compound; symmetry; method; result
KNa2InCl4; P2/m; r2SCAN+rVV10; "mh* (2° from c*) 0.93 m0; valence-band hole effective mass at an angle of 2° to a 3.8 m0; effective mass of holes in the b direction 4.7 m0"
triclinic AgMnHF₆; #1; r2SCAN+U; "hole mass along an axis tilted 20° from [1−11] 0.60 m0; hole mass along an axis tilted 12° from [10−1] 3.7 m0; hole mass along an axis tilted 17° from [111] 10 m0"
trigonal CdAlNpO₆; #163; DFT (r2SCAN); "in-plane (ab) hole effective mass 1.3 m0; mh* along c 3.1 m0"
monoclinic NH₄GdP₄O₁₂; #15; DFT (r2SCAN); "valence-band hole effective mass at an angle of 8° to c 5.6 m0; mh at 8° to the (100) plane normal 15 m0; effective mass of holes in the b direction 43 m0"
monoclinic Cs₂Cu₂HfS₄; #12; DFT (r2SCAN); "effective mass of holes in the b direction 0.42 m0; mh* along a 1.3 m0"
monoclinic UGeI₆; #12; r2SCAN+rVV10; "valence-band hole effective mass at an angle of 4° to a 2.1 m0; mh* (4° from c*) 6.4 m0; effective mass of holes in the b direction 8.8 m0"
triclinic C₁₂H₁₇N₃O₂; #2; r2SCAN+rVV10; "hole mass along an axis tilted 5° from [1−1−1] 7.7 m0; hole mass along an axis tilted 14° from [111] 18 m0"
orthorhombic Na₂LaReN₄; #31; DFT (r2SCAN); "mh* along a 1.9 m0; mh* along c 4.9 m0; effective mass of holes in the b direction 5.8 m0"
monoclinic Na₂DySbTe₄; #10; r2SCAN+rVV10; "valence-band hole effective mass at an angle of 10° to a 0.16 m0; mh* (10° from c*) 0.74 m0; effective mass of holes in the b direction 0.86 m0"
rhombohedral TlNbO₃; #148; r2SCAN+rVV10; "in-plane (ab) hole effective mass 0.62 m0; mh* along c 1.9 m0"
monoclinic WOF₃; #12; r2SCAN+U+rVV10; "m*h (∥ [101]) 0.99 m0; effective mass of holes in the b direction 18 m0"
tetragonal Ca₂Mg₂GeSi; #99; DFT (r2SCAN); "in-plane (ab) hole effective mass 0.22 m0; mh* along c 24 m0"